{"formula": "ZnNi₃Ta₂", "sg": "P6₃/mmc", "case": "(101̄0) facet, 12.6 Å slab", "xc": "AM05", "density of states within about 0.2 eV of the Fermi level [states/eV per atom]": 1.097}
{"formula": "Ca3W2N6", "sg": "I4/mmm", "case": "(101) surface, 3.8 Å film", "xc": "HISS+SOC", "calculated smallest direct gap [eV]": 3.440}
{"formula": "Rh3Ge2", "sg": "P-3m1", "xc": "GGA-PBEsol", "remark": "doubtful", "density of states within about 0.4 eV of the Fermi level [states/eV per atom]": 0.313}
{"formula": "Ti3O4", "sg": "I4/mmm", "case": "N substituting for O (4-fold site), 1 in 20", "xc": "r²SCAN", "substitution energy [eV]": 2.24}